Simulation summary

Within GGA-PBEsol, CdZnS2 (Pm) is found to have a calculated smallest direct gap of 1.266 eV.
Within HSE03, Cs$_{4}$RhCuC$_{4}$ (P$\bar{3}$m1) is found to have a calculated smallest direct gap of 1.419 eV.
Within HSE06@PBE, Sr$_{2}$AgGaO$_{4}$ (P4/mmm) is found to have a calculated smallest direct gap of 3.249 eV.
Bi$_{3}$As$_{5}$O$_{12}$ (P1) was studied in PBEsol+D3, where its calculated smallest direct gap equals 2.614 eV.
ordered Sn$_{0.25}$Si$_{0.75}$O$_{2}$ (C2) (with the lattice vectors of GeSi$_{3}$O$_{8}$) was studied in HSE06@PBE, where its calculated smallest direct gap equals 5.401 eV.
Within LDA (VWN), tetragonal rutile SnO$_{2}$ (+2% biaxial strain in (001), no Poisson relaxation) is found to have a calculated smallest direct gap of 0.196 eV. Experiment gives unstrained SnO2 (tetragonal, P42/mnm) a band gap of 3.6 eV.
ordered GaP$_{0.8}$As$_{0.2}$ (I$\bar{4}$m2) was studied in GGA-PBE, where its calculated smallest direct gap equals 1.237 eV. As measured, GaP0.8As0.2 (alloy, F-43m) has a smallest direct gap of 2.44 eV (polycrystal, 1e+17 carriers per cm³, 300 K, electroreflectance).
Within HSE, ordered Sc$_{0.5}$In$_{0.5}$N (P3m1) (+3.6% equibiaxial strain in (0001)) is found to have a calculated smallest direct gap of 2.030 eV.